r2SCAN predicts that Ca2RhP in Amm2 has a bulk resistivity times mean free path along the axis where the product is largest of 97.4 ×10⁻¹⁶ Ω m².
r2SCAN predicts that SrCrMnP2 in I-4m2 has a bulk resistivity times mean free path along the axis where the product is largest of 298 ×10⁻¹⁶ Ω m².
r2SCAN predicts that Ni4Cu5 in I4/mmm has a bulk resistivity times mean free path along the axis where the product is largest of 15.5 ×10⁻¹⁶ Ω m².
r2SCAN gives MoCrP2 in Imm2 a bulk resistivity times mean free path along the axis where the product is largest of 155 ×10⁻¹⁶ Ω m².
r2SCAN predicts that La3YCo in C2/m has a bulk resistivity times mean free path along the axis where the product is largest of 30.7 ×10⁻¹⁶ Ω m².
r2SCAN gives Ti2Te in I4/mmm a bulk resistivity times mean free path along the axis where the product is largest of 13.2 ×10⁻¹⁶ Ω m².
r²SCAN+rVV10 gives Sr6IrPt in Amm2 a bulk resistivity times mean free path along the axis where the product is largest of 49.1 ×10⁻¹⁶ Ω m².
r2SCAN gives AuZn2 in Pnma a bulk resistivity times mean free path along the axis where the product is largest of 12.6 ×10⁻¹⁶ Ω m².
r2SCAN gives Ti3Pt2Zn2 in Cmmm a bulk resistivity times mean free path along the axis where the product is largest of 43.5 ×10⁻¹⁶ Ω m².
r2SCAN gives Mg7Rh2In2 in Immm a bulk resistivity times mean free path along the axis where the product is largest of 19.2 ×10⁻¹⁶ Ω m².
r2SCAN gives Fe2CoPdN in P4/mmm a bulk resistivity times mean free path along the axis where the product is largest of 16.2 ×10⁻¹⁶ Ω m² and a transport spin polarisation of -29 %.
r2SCAN gives ZrAuZnSn in Pmmm a bulk resistivity times mean free path along the axis where the product is largest of 21.9 ×10⁻¹⁶ Ω m².